DFT results

PBEsol predicts that orthorhombic yttrium scandium indium nitride (Y₂ScInN₄) (Cmmm) has a lowest optical phonon at the zone centre (negative if imaginary) of 87.37 cm⁻¹. r2SCAN gives trigonal Be₅MgS₂Te₄ (P3m1) a lowest optical phonon at the zone centre (negative if imaginary) of 32.47 cm⁻¹. r2SCAN gives orthorhombic intermetallic TaNb₃V₄Al₄ (Pmm2) (biaxial ε∥ = +0.5%, (001) plane) a lowest optical phonon at the zone centre (negative if imaginary) of 95.03 cm⁻¹. r2SCAN predicts that Pb5SSe3Te (I4mm) (-0.75% uniaxial strain along [001]) has a lowest optical phonon at the zone centre (negative if imaginary) of -61.63 cm⁻¹. r2SCAN gives MgAg2SiS4 (I-42m) (at 1 GPa) a lowest optical phonon at the zone centre (negative if imaginary) of 49.12 cm⁻¹, a mean electronic relative permittivity of 5.308, a long-wavelength refractive index (mean over directions) of 2.304 and a birefringence (extraordinary less ordinary index) of 0.147. PBEsol predicts that Zr2TiRh (P4/mmm) has a lowest optical phonon at the zone centre (negative if imaginary) of 109.2 cm⁻¹. optB88-vdW gives tetragonal intermetallic RuPtAl₂ (P4/mmm) a lowest optical phonon at the zone centre (negative if imaginary) of 118.0 cm⁻¹. r2SCAN predicts that Ti2RhN (R-3m) has a lowest optical phonon at the zone centre (negative if imaginary) of 111.2 cm⁻¹, a resistivity from phonons at 300 K (in the basal plane) of 30.68 μΩ cm, a resistivity from phonons at 300 K (along c) of 67.20 μΩ cm, an electron-phonon coupling constant λ of 0.703 and an electrons' mean free path at 300 K of 2.751 nm. LDA predicts that cubic intermetallic Re₃Ga (Fm-3m) (keeping the Mn₃Ga lattice) has a lowest optical phonon at the zone centre (negative if imaginary) of 212.4 cm⁻¹. PET-MAD-S 1.6+D3(BJ) (machine-learned potential) predicts that alpha-HgS (+1.6% biaxial (11-20) strain at constant perpendicular cell length) has a lowest optical phonon at the zone centre (negative if imaginary) of 36.26 cm⁻¹. PBEsol gives GaAl4N5 (I-4) a lowest optical phonon at the zone centre (negative if imaginary) of 246.1 cm⁻¹, a mean electronic relative permittivity of 4.840, a mean lattice thermal conductivity at 300 K of 94.56 W/(m K), a lattice thermal conductivity across the c axis at 300 K of 97.29 W/(m K), a lattice thermal conductivity along the c axis at 300 K of 89.09 W/(m K) and a mean lattice thermal conductivity at 300 K with a single isotope of each element of 97.62 W/(m K). r2SCAN+D3(BJ)-ATM gives tetragonal barium indium oxide (BaIn₂O₄) (I4₁/amd) (keeping the BaAu₂O₄ lattice) a lowest optical phonon at the zone centre (negative if imaginary) of 88.17 cm⁻¹, a mean electronic relative permittivity of 4.027, a long-wavelength refractive index (mean over directions) of 2.007 and a birefringence (extraordinary less ordinary index) of 0.040. SevenNet-l3i5+D3(BJ) (machine-learned potential) predicts that tetragonal ZnBeGe₂As₄ (I-4) (+1% strain along [110], no Poisson relaxation) has a lowest optical phonon at the zone centre (negative if imaginary) of 71.20 cm⁻¹. PBEsol gives rhombohedral zinc hafnium oxide (ZnHfO₃) (R3c) (+1.5% strain along [1-100], no Poisson relaxation) a lowest optical phonon at the zone centre (negative if imaginary) of 67.84 cm⁻¹, a mean electronic relative permittivity of 4.853 and a long-wavelength refractive index (mean over directions) of 2.203. PBEsol predicts that InGaAlN3 (P3m1) (at 10 GPa) has a lowest optical phonon at the zone centre (negative if imaginary) of 86.37 cm⁻¹, a mean lattice thermal conductivity at 300 K of 76.35 W/(m K), a lattice thermal conductivity across the c axis at 300 K of 92.95 W/(m K), a lattice thermal conductivity along the c axis at 300 K of 43.15 W/(m K) and a mean lattice thermal conductivity at 300 K with a single isotope of each element of 78.97 W/(m K). SG4 predicts that MgS (R3m) has a lowest optical phonon at the zone centre (negative if imaginary) of 71.10 cm⁻¹, a mean electronic relative permittivity of 4.144, a long-wavelength refractive index (mean over directions) of 2.036 and a birefringence (extraordinary less ordinary index) of 0.020. Experimentally, MgS (Fm-3m) has a refractive index of 2.268 (at 589 nm, 298 K). Experimentally, MgS (rock-salt, Fm-3m) has an electronic permittivity of 5.11. PBEsol predicts that trigonal intermetallic Nb₂W₃Cr₄ (P-3m1) has a lowest optical phonon at the zone centre (negative if imaginary) of 119.4 cm⁻¹. r2SCAN+D3(BJ) predicts that alpha-N (Pa-3) (P = 4.5 GPa) (remark: doubtful: two programs disagree under rVV10) has a lowest optical phonon at the zone centre (negative if imaginary) of 60.49 cm⁻¹. PET-OMat-S (machine-learned potential) gives cubic intermetallic NbPtIr₄ (F-43m) a lowest optical phonon at the zone centre (negative if imaginary) of -90.08 cm⁻¹. r2SCAN predicts that orthorhombic rubidium platinum sulfide (Rb₂PtS₂) (Immm) (keeping the K₂PtS₂ lattice) has a lowest optical phonon at the zone centre (negative if imaginary) of 62.47 cm⁻¹, a mean electronic relative permittivity of 5.146 and a long-wavelength refractive index (mean over directions) of 2.268. optB88-vdW predicts that L12 Pt₃Cr (Pm-3m) has a lowest optical phonon at the zone centre (negative if imaginary) of 112.8 cm⁻¹. HSE06 gives tetragonal calcium copper zinc boride (CaCu₂Zn₂B) (P4/mmm) a lowest optical phonon at the zone centre (negative if imaginary) of -91.76 cm⁻¹. HSE06 gives Y3Ru2Au (P4/mmm) (-1.5% uniaxial strain along [100]) a lowest optical phonon at the zone centre (negative if imaginary) of 63.29 cm⁻¹. PET-OMat-S (machine-learned potential) predicts that orthorhombic intermetallic V₅Ga (Cmmm) (keeping the V₅Si lattice) has a lowest optical phonon at the zone centre (negative if imaginary) of 141.5 cm⁻¹.